{"compound": "amorphous HfO2 with 6.7 F atoms/nm²", "system": "F atom (bonded to Mo; one of 3 alike) of intact adsorbed MoF6, adsorbed at an areal density of 0.84/nm²", "method": "PBEsol ΔSCF on r²SCAN+rVV10 geometries", "remark": "not checked against measurements; one small patch, and a learned potential made the glass; the surface is metastable, as it has a lower form; a bond of the surface opens; less sure, as electrons probably drifted into a level that the hole pulls down", "core-level F 1s binding-energy shift (relative to F bonded to Mo in gaseous MoF6) [eV]": -2.49}